{"formula": "AgCuZnSiTe4", "sg": "I-4", "case": "Al on Si's site", "xc": "DD-RSH-CAM", "acceptor ionization energy (-/0) [eV]": 0.04, "(-/0) thermodynamic transition level below the conduction band edge [eV]": 1.13}